{"formula": "low-density a-InGaZnO4 (ρ = 4.75 g/cm³)", "case": "O atom (of a hydroxyl; neighbours Ga at 1.89 Å (which has 4 O), In at 2.17 Å (5 O); H at 0.977 Å; 0.98 Å from the defect) at interstitial H (charge +1; as a hydroxyl; nearest metals Ga at 2.5 Å, Ga at 2.7 Å, In at 2.8 Å, Ga at 3.3 Å and Ga at 3.9 Å)", "xc": "HSE06 ΔSCF on r2SCAN geometries", "remark": "a learned potential made the glass; includes a lasting rearrangement of the glass; without the cell's charged background, about 0.2 eV higher per unit of positive charge", "core-level O 1s binding-energy shift (relative to its element's mean in the defect-free film) [eV]": 1.46}
{"formula": "alpha-quartz silicon dioxide", "sg": "P3221", "case": "O–Ge defect pair (O_i–Ge_Si), charge 0, atom: O with 1 O at 1.48 Å and 1 Si at 1.66 Å, part of the defect", "xc": "PBEsol ΔSCF on r2SCAN geometries", "remark": "such values missed their lab check; less sure, as charge may have moved towards the hole", "core-level O 1s binding-energy shift (relative to the perfect crystal) [eV]": 0.83}